First-principles data

A neutral germanium-site vacancy in In2Ge2O7 (Fd-3m, No. 227) (44-atom cell, from the pure elements) was studied in DFT (PBE), where its ΔEf equals 10.8 eV.
Within SevenNet-l3i5 (machine-learned potential), neutral aluminum on the cobalt site in Al4Cu2CoIr (Cmm2, No. 35) (32-atom cell, from the pure elements) is found to have a ΔEf of 1.2 eV.
Within MACE-MPA-0 (machine-learned potential), a neutral selenium-site vacancy (site 3 of 3) in MoWSSe3 (P3m1, No. 156) (24-atom cell, from the pure elements) (remark: doubtful: it includes the strain energy of another functional's geometry) is found to have a ΔEf of 2.4 eV.
Within r2SCAN meta-GGA, a neutral Pd interstitial in BiPd (P63/mmc) (32-atom cell, Pd-rich) (remark: doubtful) is found to have a ΔEf of 0.3 eV.
Within DFT (PBEsol), a neutral H interstitial in GeSi5C5Sn (P3m1) (36-atom cell, from the pure elements) (remark: doubtful: the cells may differ in a second way, such as a distortion that only some of them made, so their differences needn't come from the stated change) is found to have a ΔEf of -0.4 eV.
A neutral oxygen-site vacancy (site 3 of 3) in SiO2 (I-4m2, No. 119) (30-atom cell, O-rich) was studied in rSCAN (remark: doubtful: it includes the strain energy of another functional's geometry), where its ΔEf equals 6.3 eV.
Neutral boron at an interstitial site in B20 CoSi (32-atom cell, Co-rich) was studied in DFT (PBE), where its ΔEf equals 3.1 eV.
A neutral Li interstitial in Al6N5P (P3m1) (36-atom cell, from the pure elements) was studied in DFT (PBE) (remark: doubtful: it includes the strain energy of another functional's geometry), where its ΔEf equals 1.5 eV.
Within WC, a neutral germanium-site vacancy in GeS (R3m, No. 160) (32-atom cell, Ge-rich) (remark: doubtful) is found to have a ΔEf of 1.0 eV.
A neutral gallium-site vacancy (site 4 of 5) in Al2Ga5As7 (Cm, No. 8) (42-atom cell, from the pure elements) was studied in DFT (PBEsol), where its ΔEf equals 3.2 eV.
Within r2SCAN meta-GGA, a neutral aluminum-site vacancy (next to 3 C and 2 O) in Al2CO (P-6m2, No. 187) (32-atom cell, from the pure elements) is found to have a ΔEf of 6.0 eV.
Neutral rhenium on the tantalum site in ReTa (Cmmm, No. 65) (32-atom cell, Re-rich) was studied in PET-OMAD-S (machine-learned potential), where its ΔEf equals 0.2 eV.
A neutral silicon-site vacancy in PdHfSi (Pnma, No. 62) (24-atom cell, from the pure elements) was studied in DFT (PBE), where its ΔEf equals 3.2 eV.
A neutral selenium-site vacancy (next to 1 Ta and 2 W) in a sheet of WTaSe4 (36-atom cell, from the pure elements) was studied in DFT (PBE), where its ΔEf equals 2.9 eV.
Neutral germanium on the silicon site (next to 2 C) in Si2CGe (P-4m2, No. 115) (32-atom cell, from the pure elements) was studied in PET-MAD-S 1.6 (machine-learned potential), where its ΔEf equals 0.5 eV.
A neutral Ge vacancy (site 4 of 7) in Sn5Ge11 (Pmm2) (32-atom cell, Sn-rich) was studied in DFT (PBE) (remark: doubtful: it includes the strain energy of another functional's geometry), where its ΔEf equals 1.0 eV.